{"formula": "2H-MoS2", "sg": "P63/mmc", "case": "vacancy of S next to a vacancy of S, 2H polytype, at the measured lattice, charge 0, atom: S with 3 Mo at 2.38 to 2.44 Å, 3.1 Å from the defect", "xc": "r2SCAN", "remark": "the vacancy's electrons may be shared out unevenly", "ground-state partial charge on sulfur from Bader analysis [e]": -0.62, "Bader charge difference Δq of S (defective minus pristine crystal) [e]": 0.00}
{"formula": "bare CoSi2(111), ending in a Si-Co-Si trilayer", "case": "S atom (bonded to 2 Si and Co of the surface) of reacted COS (split into CO (on Co) and S (on Co and Si)), coverage 0.91 per nm²", "xc": "r2SCAN on r2SCAN+rVV10 geometries", "remark": "other products may be lower", "initial-state Bader charge of S (no core hole) [e]": -0.98, "S Bader charge (core-hole state, incl. hole charge) [e]": -0.71, "Bader electron gain ΔN of the adsorbate in response to core ionization (overestimates the transferred charge)": 0.74}
{"formula": "Mo(110) with one threefold-site O atom per two top-layer Mo atoms (2×1 periodicity)", "case": "S atom (bonded to 2 C, and to Mo of the surface) of intact adsorbed thiophene, coverage 0.89 per nm²", "xc": "r2SCAN on r2SCAN+rVV10 geometries", "initial-state Bader charge of S (no core hole) [e]": 0.16, "S Bader charge (core-hole state, incl. hole charge) [e]": -0.06, "Bader electron gain ΔN of the adsorbate in response to core ionization (overestimates the transferred charge)": 0.51}
{"formula": "amorphous Si3N4 slab terminated by NH2 (4.3 nm⁻²) and NH (4.3 nm⁻²)", "case": "S atom (in CH3O3S; bonded to 3 O and C) of reacted MeSO3H (split into CH3O3S (on Si) and H (on N)), coverage 0.86 per nm²", "xc": "r2SCAN on r2SCAN+rVV10 geometries", "remark": "one small patch, and a learned potential made the glass; the surface is metastable, as it has a lower form; other products may be lower", "initial-state Bader charge of S (no core hole) [e]": 3.20, "S Bader charge (core-hole state, incl. hole charge) [e]": 2.36, "Bader electron gain ΔN of the adsorbate in response to core ionization (overestimates the transferred charge)": 0.12}
{"formula": "hydroxylated bixbyite Y2O3(111) surface with 3.1 bridging OH groups per nm²", "case": "S atom (in C2H5S; bonded to C, and to 3 Y of the surface) of the adsorbed product of the step OH* + EtSH → SEt* + H2O, coverage 0.52 per nm²", "xc": "r2SCAN on r2SCAN+rVV10 geometries", "remark": "the product may have lower forms", "initial-state Bader charge of S (no core hole) [e]": -0.79, "S Bader charge (core-hole state, incl. hole charge) [e]": -0.42, "Bader electron gain ΔN of the adsorbate in response to core ionization (overestimates the transferred charge)": 0.23}
{"formula": "quartz (SiO2)", "sg": "P3221", "case": "defect pair of substitutional sulfur on the oxygen site and substitutional sulfur on the oxygen site, charge 0, atom: S with 2 Si at 2.08 to 2.09 Å, part of the defect", "xc": "r2SCAN", "ground-state partial charge on sulfur from Bader analysis [e]": -1.39}
{"formula": "clean Co(0001) surface", "case": "S atom (in C4H9S; bonded to C, and to 3 Co of the surface) of reacted BuSH (split into C4H9S (on Co) and H (on Co)), coverage 1.19 per nm²", "xc": "r2SCAN on r2SCAN+rVV10 geometries", "remark": "other products may be lower", "initial-state Bader charge of S (no core hole) [e]": -0.47, "S Bader charge (core-hole state, incl. hole charge) [e]": -0.40, "Bader electron gain ΔN of the adsorbate in response to core ionization (overestimates the transferred charge)": 0.78}
{"formula": "InGaZnO4 (amorphous, bare surface)", "case": "S atom (bonded to 2 H, and to Ga of the surface; donating an H bond to O) of intact adsorbed H2S, coverage 0.86 per nm²", "xc": "r2SCAN on r2SCAN+rVV10 geometries", "remark": "one small patch, and a learned potential made the glass; at best metastable, as a reacted form is lower", "initial-state Bader charge of S (no core hole) [e]": -0.05, "S Bader charge (core-hole state, incl. hole charge) [e]": -0.11, "Bader electron gain ΔN of the adsorbate in response to core ionization (overestimates the transferred charge)": 0.30}